Compound  Space group  Functional  Bulk over shear modulus  Longitudinal sound speed [km/s]  Transverse sound speed [km/s]  Mean sound speed [km/s]  Debye temperature [K]  Minimum lattice thermal conductivity [W/(m K)]
ReNClF5  P21/m, no. 11  r2SCAN+rVV10  2.04  2.44  1.33  1.48  177  0.46